Computed values

Formula, Space group, System, Theory, V/N [Å³ per atom]
CaIn2Te2I2, P3m1, spin-paired calculation, r2SCAN+rVV10, 37.7